Pb at the Σ7 (321)[-111] symmetric tilt grain boundary in fcc Al, substituting on the most open Al site, one solute atom per 1.19 nm²
functional: r²SCAN
remark: this method missed its lab check
segregation energy from a substitutional site in bulk Al (negative if bound): -1.17 eV